a free-standing (100)-cut slab of CaF₂-type CeO₂ (Fm-3m) containing 6 cation planes (in-plane lattice constants optimized, areas taken before relaxation, unpassivated) was studied in r2SCAN+rVV10 (remark: the same calculation in HSE06 missed its lab check; the k-mesh can miss a band edge), where its ionization energy from the bulk VBM averaged over both surfaces equals 7.75 eV.